{"formula": "Hf4Zr4Ir4Co3Ni", "sg": "P-43m, #215", "xc": "r²SCAN", "remark": "not the ground state", "crystallographic density D_x [g/cm^3]": 12.67, "average nearest-neighbour interatomic distance [Å]": 2.806, "length of lattice vector a [Å]": 6.487, "average bond length from Co to its 8 closest atoms [Å]": 2.811, "average bond length from Ni to its 8 closest atoms [Å]": 2.803}
{"formula": "Nb4Cr4Sn", "sg": "Imm2, #44", "xc": "r²SCAN", "crystallographic density D_x [g/cm^3]": 8.358, "average nearest-neighbour interatomic distance [Å]": 2.570, "length of lattice vector a [Å]": 3.093, "b-axis length [Å]": 9.168, "cell length c [Å]": 9.784, "average bond length from Nb to its 14 closest atoms [Å]": 2.919}
{"formula": "AlGa2S3", "sg": "Cm", "xc": "r2SCAN+D3(BJ)", "crystallographic density D_x [g/cm^3]": 3.341, "average nearest-neighbour interatomic distance [Å]": 2.311, "length of lattice vector a [Å]": 16.05, "b-axis length [Å]": 3.570, "cell length c [Å]": 9.381, "β (conventional cell) [degrees]": 103.9}
{"formula": "Ta2Co3Ni3Al4", "sg": "I4/mmm, #139", "xc": "r²SCAN", "crystallographic density D_x [g/cm^3]": 9.271, "average nearest-neighbour interatomic distance [Å]": 2.469, "length of lattice vector a [Å]": 3.960, "cell length c [Å]": 18.79, "average bond length from Co to its 8 closest atoms [Å]": 2.527, "average bond length from Ni to its 8 closest atoms [Å]": 2.530}